DFT results

CuMn4GaSe8 [I-4m2], neutral Se vacancy (next to 1 Ga and 3 Mn), 28-atom cell, from the pure elements; r2SCAN+rVV10 (remark: doubtful: it includes the strain energy of another functional's geometry); defect formation enthalpy ΔH_f 2.22 eV
Sc4IrPd3 [P4/mmm], neutral missing scandium atom (next to 8 Pd and 6 Sc), simulation box of 32 atoms; HISS; density of states within about 0.4 eV of the Fermi energy 0.405 states/eV per atom
KBiS2 [P-3m1]; PET-OMAD-S (machine-learned potential); ΔE_f -0.81 eV atom⁻¹
Na2UO3 (010) surface [C2/m], 15.3 Å thick; CHGNet 0.3.0 (machine-learned potential); surface energy σ 0.80 J m-2
Fe6Co6NiPd [Amm2]; GGA-PBEsol; density of states within about 0.4 eV of the Fermi energy 0.970 states/eV per atom; electron spin polarization in an energy window around E_F -52.94 %; maximum spin magnetic moment on a single atom 2.736 μ_B; Fe3Co3Pd–Fe3Co3Ni mixing energy (I4mm endmembers as reference) 13.96 meV atom⁻¹
CaZn2AlSi [I-4m2], neutral zinc-on-aluminum antisite defect, pure-element reservoirs, 25-atom supercell; PET-OMAD-S (machine-learned potential); defect formation enthalpy ΔH_f 0.08 eV
MoVS4 [Cm]; SCAN+rVV10; calculated band gap 0.00 eV
CuO2 [R-3m], atomically thin sheet, 2 layers thick; r2SCAN+D3(BJ); cleavage energy E_cl 0.62 J m-2